At the r2SCAN level, an In atom (bonded to 5 O; 3.38 Å from the defect) at an O vacancy holding two H (charge 0; as two H on metals; the missing O was bonded to 4 In; nearest metals In at 2.2 Å, In at 2.2 Å, In at 2.2 Å, In at 2.4 Å and In at 3.7 Å) in amorphous InGaO_x (In/Ga = 3/1) (remark: not checked against measurements; a learned potential made the glass; with the core hole its sign may differ) shows an initial-state In 1s core-level binding energy shift relative to the In average in the defect-free film of 0.25 eV and an initial-state chemical shift of the In 1s XPS binding energy from the same atom's defect-free value of -0.01 eV.
According to r2SCAN, an In atom (bonded to 5 O; 3.80 Å from the defect) at an O vacancy holding one H (charge +1; as H on metal; the missing O was bonded to 4 In; nearest metals In at 2.3 Å, In at 2.4 Å, In at 2.5 Å, In at 2.5 Å and In at 3.0 Å) in glassy In2O3 (remark: not checked against measurements; a learned potential made the glass; without the cell's charged background, about 0.2 eV higher per unit of positive charge; with the core hole its sign may differ) has an initial-state In 1s core-level binding energy shift relative to the In average in the defect-free film of -0.25 eV and an initial-state chemical shift of the In 1s XPS binding energy from the same atom's defect-free value of 0.19 eV.
According to r2SCAN, an In atom (bonded to 6 O; 3.95 Å from the defect) at interstitial H (charge -1; as a hydroxyl; nearest metals In at 2.5 Å, In at 2.6 Å, Zn at 2.6 Å, Zn at 2.7 Å and Zn at 2.7 Å) in a-In–Ga–Zn–O with cation ratio In:Ga:Zn = 3:1:2 (remark: not checked against measurements; a learned potential made the glass; metals trap two of the electrons, and in HSE06 such forms are almost never as stable as charge +1; includes a lasting rearrangement of the glass; without the cell's charged background, about 0.2 eV higher per unit of positive charge; with the core hole its sign may differ) has an initial-state In 1s core-level binding energy shift relative to the In average in the defect-free film of -0.33 eV and an initial-state chemical shift of the In 1s XPS binding energy from the same atom's defect-free value of 0.10 eV.
According to r2SCAN, an In atom (bonded to 5 O and 1 H; to 6 O without the defect; 2.01 Å from the defect) at an O vacancy holding one H (charge +1; as H on metal; the missing O was bonded to 4 In; nearest metals In at 2.1 Å, In at 2.3 Å, In at 2.5 Å, In at 2.6 Å and Ga at 3.3 Å) in a-In–Ga–Zn–O with cation ratio In:Ga:Zn = 4:1:1 (remark: not checked against measurements; a learned potential made the glass; without the cell's charged background, about 0.2 eV higher per unit of positive charge; with the core hole its sign may differ) has an initial-state In 1s core-level binding energy shift relative to the In average in the defect-free film of 0.57 eV and an initial-state chemical shift of the In 1s XPS binding energy from the same atom's defect-free value of 0.37 eV.
According to r2SCAN, an In atom (bonded to 5 O; 3.63 Å from the defect) at interstitial H (charge -1; as H on metal; nearest metals In at 1.8 Å, In at 2.0 Å, Ga at 2.7 Å, In at 3.5 Å and In at 3.6 Å) in amorphous InGaO_x (In/Ga = 2/1) (remark: not checked against measurements; a learned potential made the glass; usually not the lowest form at this charge; includes a lasting rearrangement of the glass; without the cell's charged background, about 0.2 eV higher per unit of positive charge; with the core hole its sign may differ) has an initial-state In 1s core-level binding energy shift relative to the In average in the defect-free film of 0.15 eV and an initial-state chemical shift of the In 1s XPS binding energy from the same atom's defect-free value of 0.11 eV.